r²SCAN with HSE06 band edges gives the point defect Te_{F} in tetragonal F2Sr2Te (space group I4/mmm) a no. of unpaired electrons for defect charge +1 of 0.00, a no. of unpaired electrons for defect charge 0 of 1 and a no. of unpaired electrons for defect charge -1 of 0.00.
r²SCAN+rVV10 with HSE06 band edges predicts that the point defect Va_{C} in orthorhombic RuC4O4 (ruthenium tetracarbonyl) (space group Ibam) (Wyckoff position 8j (0.26, 0.94, 0)) has a no. of unpaired electrons for defect charge 0 of 0.00, a no. of unpaired electrons for defect charge -1 of 1 and a no. of unpaired electrons for defect charge -2 of 0.00.
r²SCAN+rVV10 with HSE06 band edges predicts that the point defect Te_{i} in rhombohedral LuTe2Tl (space group R-3m) has a no. of unpaired electrons for defect charge 0 of 0.00, a no. of unpaired electrons for defect charge -1 of 1 and a no. of unpaired electrons for defect charge -2 of 0.00.
r²SCAN with HSE06 band edges predicts that the point defect N_{i} in monoclinic Ba3F3N (space group P2_1/m) has a no. of unpaired electrons for defect charge +2 of 1, a no. of unpaired electrons for defect charge +1 of 2, a no. of unpaired electrons for defect charge 0 of 1 and a no. of unpaired electrons for defect charge -1 of 0.00.